Within r2SCAN + SOC, holes in C6H3Li2N3O7 (P21) (remark: The holes are so heavy that they may hop rather than move in bands, which the calculation assumes) is found to have a thermoelectric power at 600 K and a carrier density of 1e+18 cm⁻³ of 776 μV K⁻¹, a thermoelectric power at 600 K and a carrier density of 1e+19 cm⁻³ of 578 μV K⁻¹, a thermoelectric power at 600 K and a carrier density of 1e+20 cm⁻³ of 379 μV K⁻¹ and a thermoelectric power at 600 K and a carrier density of 1e+21 cm⁻³ of 173 μV K⁻¹.

Within r2SCAN + SOC, holes in La₄Bi₂O₉ (P1) is found to have a thermoelectric power at 600 K and a carrier density of 1e+18 cm⁻³ of 732 μV K⁻¹, a thermoelectric power at 600 K and a carrier density of 1e+19 cm⁻³ of 533 μV K⁻¹, a thermoelectric power at 600 K and a carrier density of 1e+20 cm⁻³ of 335 μV K⁻¹ and a thermoelectric power at 600 K and a carrier density of 1e+21 cm⁻³ of 136 μV K⁻¹.

Electrons in CsNbF₆ (R-3) was studied in HSE06 + SOC (remark: The electrons are so heavy that they may hop rather than move in bands, which the calculation assumes), where its thermoelectric power at 600 K and a carrier density of 1e+18 cm⁻³ equals -863 μV K⁻¹, its thermoelectric power at 600 K and a carrier density of 1e+19 cm⁻³ equals -664 μV K⁻¹, its thermoelectric power at 600 K and a carrier density of 1e+20 cm⁻³ equals -466 μV K⁻¹ and its thermoelectric power at 600 K and a carrier density of 1e+21 cm⁻³ equals -265 μV K⁻¹.

Within HSE06 + SOC, electrons in Suzuki phase Li₆MgBr₈ is found to have a thermoelectric power at 600 K and a carrier density of 1e+18 cm⁻³ of -442 μV K⁻¹, a thermoelectric power at 600 K and a carrier density of 1e+19 cm⁻³ of -249 μV K⁻¹ and a thermoelectric power at 600 K and a carrier density of 1e+20 cm⁻³ of -90 μV K⁻¹.

Electrons in Ca₂VN₃ (C2/c) was studied in HSE06 + SOC, where its thermoelectric power at 600 K and a carrier density of 1e+18 cm⁻³ equals -722 μV K⁻¹, its thermoelectric power at 600 K and a carrier density of 1e+19 cm⁻³ equals -524 μV K⁻¹, its thermoelectric power at 600 K and a carrier density of 1e+20 cm⁻³ equals -326 μV K⁻¹ and its thermoelectric power at 600 K and a carrier density of 1e+21 cm⁻³ equals -134 μV K⁻¹.

Electrons in CaSnSeS (Pmm2) was studied in r2SCAN + SOC (remark: The undoped crystal's own electrons and holes change the coefficient by 10 μV/K or more up to 10¹⁸ per cm³ at 300 K, up to 10¹⁹ at 600 K and up to 10¹⁹ at 900 K, and the second set's often at heavier doping and lower temperature too. Those values, of which some even have their sign reversed, hang on the gap, and on giving electrons and holes the same relaxation time. r2SCAN usually makes a gap too narrow. HSE06 gives these bands a gap of 0.13 eV), where its thermoelectric power at 600 K and a carrier density of 1e+18 cm⁻³ equals 10 μV K⁻¹, its thermoelectric power at 600 K and a carrier density of 1e+19 cm⁻³ equals -134 μV K⁻¹ and its thermoelectric power at 600 K and a carrier density of 1e+20 cm⁻³ equals -105 μV K⁻¹.

Within HSE06 + SOC, electrons in Ca₂MgO₃ (Immm) is found to have a thermoelectric power at 600 K and a carrier density of 1e+18 cm⁻³ of -584 μV K⁻¹, a thermoelectric power at 600 K and a carrier density of 1e+19 cm⁻³ of -389 μV K⁻¹, a thermoelectric power at 600 K and a carrier density of 1e+20 cm⁻³ of -211 μV K⁻¹ and a thermoelectric power at 600 K and a carrier density of 1e+21 cm⁻³ of -85 μV K⁻¹.

Within r2SCAN + SOC, holes in Nb₂O₃ (C2/c) (remark: The undoped crystal's own electrons and holes change the coefficient by 10 μV/K or more up to 10²¹ per cm³ at 300 K, up to 10²¹ at 600 K and up to 10²¹ at 900 K, and the second set's often at heavier doping and lower temperature too. Those values, of which some even have their sign reversed, hang on the overlap, and on giving electrons and holes the same relaxation time. r2SCAN can close a real gap. HSE06 gives these bands no gap) is found to have a thermoelectric power at 600 K and a carrier density of 1e+18 cm⁻³ of 0 μV K⁻¹, a thermoelectric power at 600 K and a carrier density of 1e+19 cm⁻³ of 0 μV K⁻¹, a thermoelectric power at 600 K and a carrier density of 1e+20 cm⁻³ of 1 μV K⁻¹ and a thermoelectric power at 600 K and a carrier density of 1e+21 cm⁻³ of 2 μV K⁻¹.

Electrons in cubic perovskite NdAlO₃ (Pm-3m) was studied in r2SCAN + SOC, where its thermoelectric power at 600 K and a carrier density of 1e+18 cm⁻³ equals -532 μV K⁻¹, its thermoelectric power at 600 K and a carrier density of 1e+19 cm⁻³ equals -336 μV K⁻¹, its thermoelectric power at 600 K and a carrier density of 1e+20 cm⁻³ equals -154 μV K⁻¹ and its thermoelectric power at 600 K and a carrier density of 1e+21 cm⁻³ equals -44 μV K⁻¹.

Holes in HP-KB₃O₅ (C2/c) was studied in r2SCAN + SOC (remark: The holes are so heavy that they may hop rather than move in bands, which the calculation assumes), where its thermoelectric power at 600 K and a carrier density of 1e+18 cm⁻³ equals 757 μV K⁻¹, its thermoelectric power at 600 K and a carrier density of 1e+19 cm⁻³ equals 558 μV K⁻¹, its thermoelectric power at 600 K and a carrier density of 1e+20 cm⁻³ equals 360 μV K⁻¹ and its thermoelectric power at 600 K and a carrier density of 1e+21 cm⁻³ equals 160 μV K⁻¹.

Electrons in CaHfSiO₅ (C2/c) was studied in HSE06 + SOC, where its thermoelectric power at 600 K and a carrier density of 1e+18 cm⁻³ equals -551 μV K⁻¹, its thermoelectric power at 600 K and a carrier density of 1e+19 cm⁻³ equals -357 μV K⁻¹, its thermoelectric power at 600 K and a carrier density of 1e+20 cm⁻³ equals -189 μV K⁻¹ and its thermoelectric power at 600 K and a carrier density of 1e+21 cm⁻³ equals -79 μV K⁻¹.

Holes in Sr₈Cu₃In₄N₅ (Immm) was studied in r2SCAN + SOC (remark: The undoped crystal's own electrons and holes change the coefficient by 10 μV/K or more up to 10²⁰ per cm³ at 300 K, up to 10²⁰ at 600 K and up to 10²¹ at 900 K, and the second set's often at heavier doping and lower temperature too. Those values, of which some even have their sign reversed, hang on the overlap, and on giving electrons and holes the same relaxation time. r2SCAN can close a real gap), where its thermoelectric power at 600 K and a carrier density of 1e+18 cm⁻³ equals -2 μV K⁻¹, its thermoelectric power at 600 K and a carrier density of 1e+19 cm⁻³ equals -1 μV K⁻¹, its thermoelectric power at 600 K and a carrier density of 1e+20 cm⁻³ equals 1 μV K⁻¹ and its thermoelectric power at 600 K and a carrier density of 1e+21 cm⁻³ equals 27 μV K⁻¹.

Electrons in wurtzite BeS (P63mc) was studied in HSE06 + SOC, where its thermoelectric power at 600 K and a carrier density of 1e+18 cm⁻³ equals -536 μV K⁻¹, its thermoelectric power at 600 K and a carrier density of 1e+19 cm⁻³ equals -340 μV K⁻¹, its thermoelectric power at 600 K and a carrier density of 1e+20 cm⁻³ equals -162 μV K⁻¹ and its thermoelectric power at 600 K and a carrier density of 1e+21 cm⁻³ equals -111 μV K⁻¹.

Within r2SCAN + SOC, holes in WMoO₆ (Amm2) is found to have a thermoelectric power at 600 K and a carrier density of 1e+18 cm⁻³ of 789 μV K⁻¹, a thermoelectric power at 600 K and a carrier density of 1e+19 cm⁻³ of 590 μV K⁻¹, a thermoelectric power at 600 K and a carrier density of 1e+20 cm⁻³ of 392 μV K⁻¹ and a thermoelectric power at 600 K and a carrier density of 1e+21 cm⁻³ of 195 μV K⁻¹.

Within HSE06 + SOC, electrons in C16H8Cl2Cu2N4O2 (P-1) (remark: The electrons are so heavy that they may hop rather than move in bands, which the calculation assumes) is found to have a thermoelectric power at 600 K and a carrier density of 1e+18 cm⁻³ of -343 μV K⁻¹, a thermoelectric power at 600 K and a carrier density of 1e+19 cm⁻³ of -504 μV K⁻¹, a thermoelectric power at 600 K and a carrier density of 1e+20 cm⁻³ of -311 μV K⁻¹ and a thermoelectric power at 600 K and a carrier density of 1e+21 cm⁻³ of -103 μV K⁻¹.

Within r2SCAN + SOC, electrons in K₃(SeO₄)F (I4/mcm) is found to have a thermoelectric power at 600 K and a carrier density of 1e+18 cm⁻³ of -530 μV K⁻¹, a thermoelectric power at 600 K and a carrier density of 1e+19 cm⁻³ of -333 μV K⁻¹, a thermoelectric power at 600 K and a carrier density of 1e+20 cm⁻³ of -152 μV K⁻¹ and a thermoelectric power at 600 K and a carrier density of 1e+21 cm⁻³ of -41 μV K⁻¹.